{"formula": "Σ27 (552)[1-10] symmetric tilt grain boundary in bcc Ta", "xc": "r2SCAN", "remark": "may depend on the cell's size", "shortest Ta-Ta distance [Å]": 2.62}
{"formula": "gas-phase reaction P(OiPr)3 + H2O → P(OH)(OiPr)2 + iPrOH", "xc": "r²SCAN-D4//PBE0-D3(BJ)", "remark": "not checked against measurements; the barrier from the reactants' complex may be much higher", "activation enthalpy at 298 K (one step, from separated reactants) [kJ/mol]": 147.6}
{"formula": "SiCl4 adsorbed on bare zinc-blende ZnS(110)", "case": "coverage 0.82 × 10¹⁴ cm⁻², molecular state", "xc": "r²SCAN+rVV10", "remark": "at best metastable, as a reacted form is lower in r2SCAN+rVV10", "shortest bond from adsorbate Cl to surface Zn [Å]": 2.87, "largest change in Si-Cl bond length on adsorption [Å]": 0.017}
{"formula": "a 5-atom Co cluster on TiN(111), with a full layer of NH in the places of the next N", "case": "lowest form found, unreacted with the surface", "xc": "RPBE", "remark": "the same calculation in r2SCAN+rVV10 missed its lab check; rests on an intact structure that is metastable against reacting with the surface; an idealized termination", "binding energy per atom against isolated adatoms (positive if bound) [eV]": 0.19, "energy to detach one atom as an isolated adatom [eV]": -0.80, "energy per atom relative to the bulk metal [eV]": 1.77, "binding energy per atom against free atoms (positive if bound) [eV]": 2.58}
{"formula": "β-Si₃N₄", "sg": "P6₃/m", "case": "Se_{N}, defect charge +1, N site with CN = 3, host d(N–Si) = 1.73–1.74 Å", "xc": "r2SCAN", "Bader charge of Si (one atom 3.1 Å from the defect's centre) [e]": 3.08, "Bader charge of Si (mean over 2 atoms 3.3 Å from the defect's centre) [e]": 3.08, "Bader charge of N (mean over 2 atoms 3.4 Å from the defect's centre) [e]": -2.31, "Bader charge of N (one atom 4.4 Å from the defect's centre) [e]": -2.32, "Bader charge of Si (one atom 4.6 Å from the defect's centre) [e]": 3.08, "Bader charge of Si (mean over 2 atoms 5.2 Å from the defect's centre) [e]": 3.08}
{"formula": "combined attack by HF(aq) and H₃O⁺(aq) on the SiON model cluster Si(OSiH₃)₃-NHSiH₃ with rupture of the Si–N bond", "case": "1 M pre-complexed etchant, +3 explicit H2O, associative route", "xc": "ωB97M-V/SMD//B3LYP-D4", "remark": "this method missed its lab check", "Gibbs energy of the reactant complex relative to the separated reactants (25 °C) [kJ/mol]": 23.4, "Gibbs energy of the first transition state relative to the separated reactants (Si-F forms and 2 H transfers, 25 °C) [kJ/mol]": 34.5, "Gibbs energy of the intermediate relative to the separated reactants (adduct, 25 °C) [kJ/mol]": -9.3, "Gibbs energy of the second transition state relative to the separated reactants (Si-N breaks, 25 °C) [kJ/mol]": 3.7, "Gibbs energy of the product complex relative to the separated reactants (25 °C) [kJ/mol]": -43.6}
{"formula": "RuO₄ adsorbed on Ru(0001)-(2×2)-O with 0.25 ML O in hcp hollows", "case": "coverage 0.99 × 10¹⁴ cm⁻², molecular state", "xc": "r²SCAN+rVV10", "remark": "not checked against measurements; partly dissociated, with a bond stretched by over 18%; at best metastable, as a reacted form is lower in r2SCAN+rVV10", "adsorption energy (negative if bound) [eV]": -3.77}
{"formula": "CuAl", "sg": "C2/m", "case": "(201) slab, outer planes as cut: Cu2/Cu/AlCu/Al at depths of 0.0/0.1/0.7/0.8 Å, axes: 12.1 × 4.1 × 6.9 Å", "xc": "optB88-vdW//rev-vdW-DF2", "remark": "not checked against measurements", "surface energy (at mid-range chemical potentials) [J/m2]": 1.8}
{"formula": "the gas-phase dissociation GaMe(tBu)⁻ → Ga(tBu) + CH3⁻", "xc": "ωB97M-V//ωB97X-D3(BJ)", "remark": "not checked against measurements", "dissociation energy at 0 K [eV]": 2.51}
{"formula": "polar orthorhombic (Pca21) HfO2 with Al on 3.12% of the cation sites and F on 1.56% of the anion sites", "case": "stress-free, one quasi-random Hf31AlO63F cell, uniform polarization reversal with oxygen crossing the cation planes, through Pbcm", "xc": "HSE06 on r²SCAN+rVV10 geometries", "remark": "not checked against measurements", "switching barrier [meV per formula unit]": 190.8}
{"formula": "amorphous InGaZnO4 (cooled at 270 K/ps)", "case": "O atom (of a hydroxyl; neighbours Ga at 1.86 Å (which has 4 O), In at 2.20 Å (5 O); H at 0.967 Å; 0.97 Å from the defect) at interstitial H (charge -1; as a hydroxyl; nearest metals Ga at 2.5 Å, In at 2.7 Å, Zn at 3.0 Å, In at 3.4 Å and In at 3.5 Å)", "xc": "LAK ΔSCF on r²SCAN geometries", "remark": "a learned potential made the glass; it may ionize in a larger cell; metals trap two of the electrons, and in HSE06 such forms are almost never as stable as charge +1; without the cell's charged background, about 0.2 eV higher per unit of positive charge", "core-level O 1s binding-energy shift (relative to its element's mean in the defect-free film) [eV]": 2.25}
{"formula": "solid Ir(C13H19)(cod) (C13H19 has SMILES C=C(C)[CH-]C1=CCC2CC1C2(C)C)", "case": "molecular crystal, space group P21, 4 formula units per primitive cell", "xc": "rev-vdW-DF2", "mean Ir-C bond length [Å]": 2.212, "shortest intermolecular C-H contact [Å]": 2.60, "shortest intermolecular H-H contact [Å]": 2.06, "shortest intermolecular C-C contact [Å]": 3.50}